First-principles data

ωB97M-V//ωB97X-D3(BJ) gives the dissociative attachment process e + WF5(OH) → F⁻ + WF4(OH) in the gas phase (remark: not checked against measurements) a reaction threshold energy from thermochemistry at 0 K of 1.35 eV. PBE0-D3(BJ)//ωB97X-D3(BJ) gives the S⁻ + WF4⁺ ion-pair channel of gas-phase WSF4 under electron impact (remark: not checked against measurements) a reaction threshold energy from thermochemistry at 0 K of 11.75 eV.